Simulation summary

- Si/Ti-terminated TiSi(210) with one Ti atom 5.1 Å below the surface replaced by Ru, b < c < a setting: r2SCAN+rVV10 on rescaled rev-vdW-DF2 geometries (remark: the same calculation in rev-vdW-DF2 missed its lab check on pure metals) substitution energy (Ru taken from solid Ru, Ti returned to solid Ti) 1.42 eV
- Bi substituted at the Ta position in non-crystalline Cu50Ta50, mean value over the sites sampled: r2SCAN (remark: not checked against measurements; a learned potential made the glass; only 2 sites gave a value) substitution energy (against bulk Bi and bulk Ta) 1.29 eV
- an extra Rb atom in porous organosilicate glass (SiCOH) with two methyl groups to three Si, charge +1, mean over cells' lowest sites: r2SCAN (remark: the glass is a bond-switching model) Bader charge of Rb 0.93 e, net spin moment 0.0 μB
- the aqueous cleavage of the Si-Cl bond of Si(SiH3)3-Cl (a cluster model of silicon after a halogen's etch) by HF2⁻, 3 further explicit waters, etchant at 1 mol/L, associative path: DLPNO-CCSD(T)/CBS//B3LYP-D4 plus ωB97M-V/SMD solvation (remark: this method missed its lab check; no saddle was found, so a constrained structure stands in for it) Gibbs energy of the second transition state relative to the separated reactants (Si-Cl breaks, 25 °C) -2.9 kJ/mol
- Ga-doped m-Hf0.25Zr0.75O2 (P21/c), 12.5 cat% Ga, with 3.12% compensating O vacancies, cell and ions relaxed to zero stress, single Zr21Hf7Ga4O62 SQS cell: r2SCAN+rVV10 effective coordination number of Ga 5.0, mean bond length of Ga 1.958 Å, effective coordination number of Zr 6.4, mean bond length of Zr 2.127 Å, effective coordination number of Hf 6.6, mean bond length of Hf 2.121 Å
- an O vacancy with added F near the interface of amorphous Al2O3 on amorphous SiO2, 1.2 Å into the amorphous Al2O3 from interface 2: HISS (remark: one site in one model; a lower structure may be missing; not checked against measurements) passivation reaction energy (negative if exothermic) exchanging atoms with F2 molecules (Fermi level at mid-gap of amorphous Al2O3) -4.55 eV, passivation reaction energy (negative if exothermic) from HF, releasing 1/2 H2 (Fermi level at mid-gap of amorphous Al2O3) -1.51 eV
- cleavage of the Si-N bond in Si(NHSiH3)F2-NHSiH3 (Si3N4 cluster model) by aqueous F⁻ in the presence of NH4⁺, 3 explicit H2O added, c(etchant) = 1 mol/L, etchant parts already associated, a second alternative to the lowest path, associative: PBE0-D3(BJ)/SMD//B3LYP-D4 (remark: this method missed its lab check; ωB97M-V's Si-N barriers are far below those from measured etch rates) Gibbs energy barrier at 25 °C (largest rise from the reactants or any minimum reached first) 54.9 kJ/mol
- β-Ga2O3, substitutional iron on the gallium site paired with substitutional zinc on the gallium site, charge +2, spin 3, on the Ga site with 4 O at a mean 1.84 Å and the Ga site with 6 O at a mean 2.00 Å, about C1 symmetry, nucleus: Fe with 6 O at 1.78 to 2.16 Å, part of the defect and with the most spin: r2SCAN on HSE06 geometries (remark: transition-metal guests' couplings missed their lab check; the ground state is unsure; the orbital term is left out, and may be large) isotropic ⁵⁷Fe hyperfine coupling a -8.86 MHz, axial ⁵⁷Fe hyperfine coupling b (A∥ = a + 2b) 2.49 MHz
- reaction CoCp2* → Co(Cp)* + (Cp)* on Co/Si-terminated CoSi(100) precovered with 6.4 Cl per nm², supercell area of 1.56 nm²: harmonic transition-state theory on optB88-vdW//rev-vdW-DF2 (remark: the same calculation in rev-vdW-DF2 missed its lab check on clean surfaces' barriers; any barrier to entering the layer is left out; DFT didn't follow the whole path; may be too fast, as any rise to the separated fragments isn't counted) log10 of the reaction probability per collision from the gas (300 °C, if the layer doesn't block it) -5.9
- luzonite Ga3AlAs4 [P-43m], Cu on Ga's site, an ordered alloy: DD-RSH-CAM (remark: may be too deep; less sure for a partly filled d or f shell; this method missed its lab check) transition level above valence band (0/-1) 0.04 eV, transition level below conduction band (0/-1) 1.85 eV, transition level above valence band (-1/-2) 1.13 eV, transition level below conduction band (-1/-2) 0.76 eV
- clean (110)-oriented GaSb surface, reaction AsH3(g) → AsH2* + H* (dissociative adsorption; AsH2 goes to the Ga atom and H to the Sb atom) at two bonded surface atoms (bare Ga and bare Sb), 1.58 nm² supercell: HSE06-D3(BJ)//r2SCAN+rVV10 (remark: not checked against measurements) adsorption energy before reaction (negative if bound) -0.83 eV, reaction energy (from the separated reactants to the product) -0.38 eV
- a-SiO2 with 4.1 F atoms/nm², etch step (*O)2SiF2 + H2O(g) → (*O)SiF2(OH) + *OH (H2O breaking the Si-O back bond; once the site has reacted with 1 HF), Si site with initial bond lengths Si-F 1.56, 1.57 Å and Si-O 1.60, 1.60 Å, breaking the 1.60 Å bond, 1.45 nm² cell: transition-state theory on HSE06-D3(BJ)//r2SCAN+rVV10 with a CCSD(T) cluster correction (remark: r2SCAN+rVV10 missed its lab check on barriers; one patch of a glass that a learned potential made; one site of one small amorphous model; the surface is metastable, as it has a lower form) log10 of the rate of crossing the barrier in s⁻¹ (from the gas at 1 Torr, per free site, 25 °C) -13.5, log10 of the rate of crossing the barrier in s⁻¹ (from the gas at 1 Torr, per free site, 250 °C) -6.9, log10 of the rate of crossing the barrier in s⁻¹ (from the gas at 1 Torr, per free site, 600 °C) -3.2, log10 of the rate constant of crossing the barrier in s⁻¹ (from the adsorbed state, 25 °C) -8.7, log10 of the rate constant of crossing the barrier in s⁻¹ (from the adsorbed state, 250 °C) 0.2, log10 of the rate constant of crossing the barrier in s⁻¹ (from the adsorbed state, 600 °C) 4.9
- reaction H2* → 2 H* on Ru(10-15) precovered with 2.4 Me-amd per nm², 1.69 nm² cell, Me-amd: N,N'-dimethylacetamidinate: RPBE//rev-vdW-DF2 reverse activation barrier from the separately adsorbed products 1.41 eV
- monoclinic HfO2 [P21/c], Lu on Hf's site next to Sn on Hf's site, in its lowest form at each charge: DD-r2SCAN (remark: the supercell may bias an open shell's anisotropy; not checked against measurements) slope of the formation energy with tensile biaxial strain in the (001) plane (charge 0) -73 meV/%, slope of the formation energy with tensile strain under uniaxial stress along [100] (charge 0) -27 meV/%
- reaction Cu(hfac)(cod)(g) + 3 AlH3(N(CH3)3)(g) → CuAl2(s) + AlH2(hfac)(g) + cod(g) + 3 N(CH3)3(g) + 7/2 H2(g), cod: 1,5-cyclooctadiene, hfac: hexafluoroacetylacetonate: ωB97M(2) with measured sublimation enthalpies and rev-vdW-DF2's formation energy of the solid (remark: the same calculation in ωB97M-V missed its lab check) reaction enthalpy at 298 K -0.69 eV
- C5H6(ad) → C5H5(ad) + H(ad) on the (111) facet of Cu: optB88-vdW//rev-vdW-DF2 (remark: not checked against measurements) reaction energy (each species adsorbed separately) -0.33 eV